Computed values

TaW6, (10-10)-oriented slab, ~10 Å thick ({541} of the parent cubic lattice), outermost W replaced by Re; DFT (PBEsol); work function: 4.69 eV
CHfNZr in I-4m2, V_N^0 defect, 32-atom host supercell, chemical potentials taken from the elemental phases; DFT (PBEsol); defect formation energy: 3.71 eV
Al4Ni3Ru2Ti, (110)-oriented slab, thickness of about 8 Å, with substitution of the outermost Al by Ag; HSE12s; work function: 4.51 eV
NaLiPb2S3 in Cm; GAM; energy of formation: -0.66 eV/atom